Calculated properties

At the DFT (LDA) level, ZnSb2 (P43212, no. 96) (remark: doubtful: it includes the strain energy of another functional's geometry) shows an E_form of 0.03 eV atom⁻¹.